Nb₄ZnC₂As (No. 187)
functional: r2SCAN meta-GGA
electric field gradient (EFG) Vzz at zinc nuclei: -8.17 ×10²¹ V/m²
ηQ(Zn): 0.00
magnitude of the Zn quadrupole coupling constant: 24.1 MHz
highest NQR transition frequency for Zn: 7.23 MHz
electric field gradient (EFG) Vzz at carbon nuclei: 0.16 ×10²¹ V/m²
ηQ(C): 0.00

Sr₂IrZn₂ (No. 12)
functional: r2SCAN meta-GGA
minimum Ir–Zn interatomic distance: 2.51 Å
minimum Sr–Zn interatomic distance: 3.12 Å